Task: estimate the vdW-DF2 result for LaAuGa2 (Cmcm).
Answer: ΔHf -0.62 eV atom⁻¹

Q: What does MACE-MPA-0 (machine-learned potential) give for Ti4SnBiN2 (P-6m2)?
A: The ΔHf is -1.01 eV atom⁻¹.